When Lu2MoO5 [P4/m] is calculated with r2SCAN, the density is 8.69 g/cm³, the energy above competing phases is 37 meV/atom and the cohesive energy is 6.75 eV/atom.